According to HISS+SOC, AgSnSb (F-43m, no. 216) has a volume of 26 Å³/atom. At the r²SCAN level, ordered Sn<sub>0.25</sub>Ge<sub>0.5</sub>Si<sub>0.25</sub> (Pmm2, no. 25) shows a density of states within about 0.4 eV of the Fermi level of 0.035 states/eV per atom and a highest zone-centre vibration of the computed cell of 367.5 cm⁻¹. According to TPSSh, wurtzite H<sub>4</sub>NF has a calculated band gap of 7.5 eV. According to GGA-PBEsol, Mg<sub>2</sub>GeS<sub>4</sub> (Fd-3m, no. 227) has a Poisson's ratio (Hill average) of 0.291, a longitudinal speed of sound in a polycrystal of 6.358 km/s, a transverse speed of sound in a polycrystal of 3.452 km/s and an elastic Debye temperature of 427.0 K.